Computed values

crystal, symmetry, functional, result
V3Ag4, P6/mmm, PBEsol, formation energy 0.27 eV/atom
Ni2SnPbO6, R3, HISS, bulk modulus 186 GPa